We ran r²SCAN+rVV10 on monoclinic (P21/c) ZrO2 with Zn on 6.25% of the cation sites and Mo on 6.25% of the cation sites (stress-free, one quasi-random Zr28Zn2Mo2O64 cell) and found that its density is 5.845 g/cm^3 and its effective phonon frequency of the polar modes is 333 cm^-1.
We ran rev-vdW-DF2 on solid V(iPr-amd)(C5Me5)Cl (molecular crystal, space group P21/c, 4 formula units per primitive cell) and found that its density is 1.257 g/cm^3 and its length of the unique-axis lattice vector is 9.037 Å.
We ran GGA-PBEsol on randomly distributed Ir_Ru substitutional defects in ruthenium (Ru) (P6<sub>3</sub>/mmc, #194) (6.2 defects per 100 lattice sites) and found that its density is 13.4 g/cm^3 and its volume change relative to the perfect crystal with the same number of lattice sites (uncertainty at least 0.5 percentage points) is 0.3 %.
We ran GGA-PBEsol on randomly distributed I_Al substitutional defects in aluminum (Al) (Fm-3m, #225) (2.9 defects per 100 lattice sites) (remark: many defects may have changed form on relaxing; a cell changed shape, which a film might not allow) and found that its density is 2.93 g/cm^3 and its volume change relative to the perfect crystal with the same number of lattice sites (uncertainty at least 0.5 percentage points) is 4.3 %.
When solid AlBi(tBu)3(Et)3 (molecular solid crystallizing in P21/c, primitive cell containing 4 formula units) is calculated with rev-vdW-DF2, the density is 1.506 g/cm^3 and the length of the unique-axis lattice vector is 9.638 Å.
We ran rev-vdW-DF2 on solid Nb2Sr(dmae)2(C2H6O)2(OEt)10 (C2H6O has SMILES CCO) (molecular crystal, space group Pbcn, 4 formula units per primitive cell, an ordered model of a disordered crystal) and found that its density is 1.410 g/cm^3, its min(a, b, c) is 14.543 Å, its second-largest lattice constant is 16.401 Å and its lattice constant along the longest cell axis is 19.603 Å.
We ran GGA-PBEsol on randomly distributed Ti_Si substitutional defects in titanium monosilicide (TiSi) (Pnma, #62) (defect concentration 6% on the Si sublattice, 3.1 per 100 sites overall, FM starting configuration) (remark: relaxed without spin) and found that its density is 4.36 g/cm^3 and its volume change relative to the perfect crystal with the same number of lattice sites (uncertainty at least 0.5 percentage points) is 1.2 %.
We ran r²SCAN+rVV10 on Sn-doped monoclinic ZrO<sub>2</sub> (P21/c) with 6.25% of cation sites substituted (ε<sub>xx</sub> = ε<sub>yy</sub> = 0% referred to the polar phase's (111) plane, this phase's own lowest-energy orientation, one SQS realization, Zr<sub>30</sub>Sn<sub>2</sub>O<sub>64</sub>) (remark: the monoclinic phase is strongly distorted) and found that its density is 5.833 g/cm^3 and its effective phonon frequency of the polar modes is 288 cm^-1.
When solid Mg(C11H25N2Si)2 (C11H25N2Si has SMILES CC(C)[N-][Si](C)(C)CN1CCCCC1) (molecular solid crystallizing in P21/c, primitive cell containing 4 formula units) is calculated with rev-vdW-DF2, the density is 1.114 g/cm^3 and the length of the unique-axis lattice vector is 10.420 Å.
When Ba-substituted polar orthorhombic HfO<sub>2</sub> with Ba on 6.25% of cation sites and 3.12% of the O sites vacant to compensate it ((111) layer biaxially strained by -2%, one Hf<sub>30</sub>Ba<sub>2</sub>O<sub>62</sub> quasirandom cell, no configurational averaging) is calculated with r²SCAN+rVV10, the density is 10.426 g/cm^3 and the effective phonon frequency of the polar modes is 308 cm^-1.
We ran rev-vdW-DF2 on solid Hf2(thd)2(OiPr)6 (molecular crystal, space group P-1, 1 formula unit per primitive cell, idealized ordered version of a disordered crystal) and found that its density is 1.530 g/cm^3 and its wavenumber of the lowest-lying optical phonon at the Brillouin zone center is 33 cm^-1.
We ran GGA-PBEsol on randomly distributed Ni_Cu substitutional defects in copper (Cu) (Fm-3m, #225) (25.0 defects per 100 lattice sites) and found that its density is 9.41 g/cm^3 and its volume change relative to the perfect crystal with the same number of lattice sites (uncertainty at least 0.5 percentage points) is -2.3 %.